First-principles data

Formula	Space group	System	Method	Remark	Result
BaSrCdHg₃	R3m, No. 160	-	AM05	doubtful: it includes the strain energy of another functional's geometry	energy of mixing from BaSrHg4 and BaSrCd4 in the F-43m structure -12.15 meV/atom
Pb3CdS4	Imm2	-	HSE12+SOC	-	computed smallest direct gap 1.637 eV; hole mass (harmonic mean over directions) 0.260 m_e
TiPtGa	P6₃/mmc, No. 194	-	DFT-r2SCAN	-	lattice constant a 4.385 Å; lattice constant c 5.481 Å
(112̄0)-oriented TiZnGa surface	P6̄m2, No. 187	thickness t = 8.4 Å	DFT-r2SCAN	-	surface energy 1.5 J/m2
GaAl4N5	I-4	-	DFT-r2SCAN	doubtful	hole mass (harmonic mean over directions) 0.645 m_e
BaSiTe3	P-1	(100) surface, 5.6 Å film	DFT-PBEsol	-	electron affinity 3.5 eV
CoNi₂Cu	P4/mmm, No. 123	-	HSE12s	-	computed band gap 0.0 eV
(100)-oriented InAlAsSb surface	Pmmn, No. 59	thickness t = 22.5 Å	GAM	doubtful: it includes the strain energy of another functional's geometry	surface energy 0.2 J/m2
Ti₅Nb₃CN₇	Cm, No. 8	tungsten at the niobium position (W_{Nb}) (site 2 of 2), sublattice concentration 1/6	DFT-HSE06	-	density of states within about 0.4 eV of the Fermi level 0.285 states/eV per atom
FeTa2S6	Cm	-	PET-OMat-S+D3(BJ) (machine-learned potential)	-	energy of formation -1.0 eV/atom
WVS₃Te	P3m1, No. 156	neutral vanadium vacancy (Vac_{V}) (6-fold site), 36-atom host supercell	r²SCAN+D3(BJ)	-	density of states within about 0.4 eV of the Fermi level 0.263 states/eV per atom; spin polarisation near the Fermi level -2.40 %; net spin moment of the cell 3.695 μB; largest spin moment on one atom 1.040 μB
Ca₄PtAu	-	(101)-cut slab, parent-cubic {111} orientation, thickness of about 12 Å, with replacement of the outermost calcium by yttrium	DFT-r2SCAN	-	density of states within about 0.2 eV of the Fermi level 0.926 states/eV per atom
HfZr₂TiO₈	C2/m, No. 12	neutral hafnium-on-zirconium antisite defect (Hf_{Zr}), 36-atom host supercell	DD-r²SCANH+SOC	-	computed widest gap near the Fermi level 4.731 eV; computed gap between filled and empty levels 4.731 eV
SnGaF5	C2/c	-	mBEEF	-	computed widest gap near the Fermi level 4.222 eV; computed gap between filled and empty levels 4.222 eV
PdZn7	Fm-3m	Li substituting for Pd, 1 in 4	optB88-vdW	-	density of states within about 0.4 eV of the Fermi level 0.290 states/eV per atom
BaTlAs	P3m1, No. 156	-	DFT-PBEsol	-	hole mass (harmonic mean over directions) 0.261 m_e; shear modulus (Hill average) 16.62 GPa; Young's modulus (Hill average) 42.98 GPa; elastic constant C11 64.08 GPa; elastic constant C12 22.68 GPa
AuAg4Al	Cmmm	neutral Au-on-Al antisite, 36-atom cell, from the pure elements	DFT-r2SCAN	-	defect formation energy 0.1 eV
(110)-oriented NiBiO₄ surface	I4₁md, No. 109	thickness t = 9.5 Å	DFT-HSE06	-	electron affinity 6.5 eV
Ga₂Al₂PAs₃	Pmm2, No. 25	neutral arsenic vacancy (V_{As}) (site 2 of 2), 32-atom host supercell	DFT-r2SCAN	doubtful: the moment doesn't fit the electron count, so bands are partly filled on this k-mesh	net spin moment of the cell 0.778 μB; largest spin moment on one atom 0.119 μB
RhPd2In6	P-3m1	(11-20) surface, 6.7 Å film	DFT-HSE06	-	computed band gap 0.0 eV
(010)-oriented Cu₂SiTe₃ surface	Cc, No. 9	thickness t = 6.2 Å	DFT-HSE06	-	computed band gap 0.0 eV
(100)-oriented MgGaAs surface	C2, No. 5	thickness t = 7.4 Å	HSE12s	-	electron affinity 4.1 eV
LiNbIrAl	F-43m	neutral Li vacancy, 32-atom cell, from the pure elements	DFT-HSE06	doubtful: it includes the strain energy of another functional's geometry	defect formation energy 1.3 eV
Sn₂Pb₃STe₄	Imm2, No. 44	-	DFT-PBEsol	-	onset of strong absorption (10 per μm) 0.915 eV; reflectance at 589 nm 68.32 %; refractive index at 589 nm 4.390; extinction coefficient at 589 nm 5.135; refractive index at 193 nm 1.199; extinction coefficient at 193 nm 1.871